Calculated properties

compound; case; theory; remark; hole effective mass from the plasma frequency [m_0]; unscreened plasma energy ħω_p [eV]
SiGe (F-43m) with B replacing 0.926% of the Ge atoms (2.2×10²⁰ cm⁻³); ordered alloy, periodic dopants in charge state q = 0, undoped lattice parameters from r2SCAN, w/o SOC; r²SCAN; the same calculation in HSE06 missed its lab check; 0.290; 1.02
diamond (Fd-3m) with B on 1.56% of the C sites (2.8×10²¹ cm⁻³); periodic array of neutral dopants, at the undoped r2SCAN lattice, no spin-orbit coupling; TASK on r2SCAN geometries; the same calculation in HSE06 missed its lab check; 0.474; 2.84
SiGe (F-43m) with Ga replacing 3.12% of the Ge atoms (7.3×10²⁰ cm⁻³); ordered alloy, periodic dopants in charge state q = 0, undoped lattice parameters from r2SCAN, w/o SOC; r²SCAN; the same calculation in HSE06 missed its lab check; 0.318; 1.78
Si3Ge (P-4m2) with a substitutional In concentration of 7.5×10²⁰/cm³ (6.25% of Ge lattice sites); ordered alloy, periodic dopants in charge state q = 0, undoped lattice parameters from r2SCAN, w/o SOC; r²SCAN; the same calculation in HSE06 missed its lab check; 0.353; 1.72